First-principles data

rev-vdW-DF2 predicts that Mo((CH3)3CN)2(N(CH3)2)2 adsorbed on Mo(321) precovered with 16.2 B per nm² (A = 1.67 nm²) (remark: this method missed its lab check on clean surfaces; an adsorbed state may be short-lived) has a ΔE_ads (negative for stable adsorption) of -4.21 eV. RPBE-D3//r2SCAN+rVV10 predicts that acetylacetone (enol) adsorbed on AlN(10-10), with one F on each top Al and one H on each top N (coverage 1.08 per nm², intact) (remark: not checked against measurements) has a binding energy to the surface (negative if bound) of -0.65 eV. r2SCAN+rVV10//rev-vdW-DF2 predicts that SiH3Cl adsorbed on the Si-terminated TaSi2(10-12) surface precovered with 11.8 Si atoms/nm² (A = 1.53 nm²) (remark: the same calculation in rev-vdW-DF2 missed its lab check on clean surfaces) has a ΔE_ads (negative for stable adsorption) of -0.42 eV. rev-vdW-DF2 predicts that the SiH2Cl2 adsorbate on a tetragonal WSi2(112) slab with Si termination and a pre-existing O adlayer of 12.9 atoms nm⁻² (A = 1.24 nm²) (remark: this method missed its lab check on clean surfaces; the surface itself rearranges; may include a further rebuilding of the surface) has a ΔE_ads (negative for stable adsorption) of -0.51 eV and a shift in adsorption energy vs. the clean surface (positive if weaker) of -0.12 eV. rev-vdW-DF2 predicts that Rh(acac)(cod) adsorbed on Rh(111) precovered with 4.5 C2H5 per nm² (1.57 nm² cell, acac: acetylacetonate, cod: 1,5-cyclooctadiene) (remark: this method missed its lab check on clean surfaces) has a ΔE_ads (negative for stable adsorption) of -0.77 eV. HSE06-D3//r2SCAN+rVV10 predicts that adsorbed SiCl(CH3)3 on the bare (100) facet of NiO (molecular adsorption, coverage 0.73 nm⁻²) (remark: not checked against measurements; no Hubbard U) has a binding energy to the surface (negative if bound) of -0.79 eV. HSE06-D3//r2SCAN+rVV10 gives B2H6 adsorbed on bare wurtzite ZnO(10-10) (coverage 0.75 per nm², intact) (remark: not checked against measurements; at best metastable, as a reacted form is lower in r2SCAN+rVV10) a binding energy to the surface (negative if bound) of -0.68 eV. RPBE-D3//r2SCAN+rVV10 gives O2 on chlorinated α-Al2O3(0001) (terminal Cl: 5.1 nm⁻², bridging OH: 5.1 nm⁻²) (molecular adsorption, coverage 0.73 nm⁻²) (remark: not checked against measurements) a binding energy to the surface (negative if bound) of -0.08 eV. RPBE-D3//r2SCAN+rVV10 predicts that GaMe3 adsorbed on bare 4H-SiC(11-20) (molecular adsorption, coverage 0.93 nm⁻²) (remark: the same calculation in r2SCAN+rVV10 missed its lab check; partly dissociated, with a bond stretched by over 18%; at best metastable, as a reacted form is lower in r2SCAN+rVV10) has a binding energy to the surface (negative if bound) of -2.13 eV. ωB97M-V//r2SCAN+rVV10 gives Ti(NMe2)4 adsorbed on bare hexagonal La2O3(0001) (coverage 0.83 per nm², intact) (remark: not checked against measurements) a binding energy to the surface (negative if bound) of -2.08 eV. r2SCAN+rVV10//rev-vdW-DF2 predicts that RhCl3 adsorbed on the (110) face of RhAl terminated by both aluminum and rhodium and already bearing 15.8 rhodium adatoms per square nanometer (A = 1.01 nm²) (remark: the same calculation in rev-vdW-DF2 missed its lab check on clean surfaces; the surface itself rearranges; it may split as it lands) has a ΔE_ads (negative for stable adsorption) of -5.70 eV. RPBE//rev-vdW-DF2 predicts that H2O2 on Cp-precovered Ir(111) (1.9 Cp/nm²) (A = 1.61 nm²) (remark: the same calculation in rev-vdW-DF2 missed its lab check on clean surfaces; the layer has a lower arrangement that the search missed) has a ΔE_ads (negative for stable adsorption) of 0.10 eV. rev-vdW-DF2 gives CH3 adsorbed on Al-terminated RuAl(100) precovered with 13.0 F per nm² (1.07 nm² cell) (remark: this method missed its lab check on clean surfaces; the surface itself rearranges; the layer rearranges into a higher form than its reference, and a lower one may exist) a ΔE_ads (negative for stable adsorption) of -1.41 eV and a shift in adsorption energy vs. the clean surface (positive if weaker) of 0.94 eV. RPBE//rev-vdW-DF2 predicts that SiCl4 adsorbed on Si-terminated MnP-type RhSi(011) (axes b < a < c) precovered with 7.6 Cl per nm² (A = 1.58 nm²) (remark: the same calculation in rev-vdW-DF2 missed its lab check on clean surfaces) has a ΔE_ads (negative for stable adsorption) of 0.18 eV and a shift in adsorption energy vs. the clean surface (positive if weaker) of -0.10 eV. optB88-vdW//rev-vdW-DF2 gives Co(iPr-dad)2 adsorbed on Si-terminated CoSi2(111) precovered with 16.1 Si per nm² (1.49 nm² cell, iPr-dad: 1,4-diisopropyl-1,4-diazabutadiene) (remark: the same calculation in rev-vdW-DF2 missed its lab check on clean surfaces) a ΔE_ads (negative for stable adsorption) of -1.80 eV. rev-vdW-DF2//r2SCAN+rVV10 gives graphite(0001) surface with O3 adsorbed (molecular adsorption, coverage 0.77 nm⁻²) a binding energy to the surface (negative if bound) of -0.43 eV.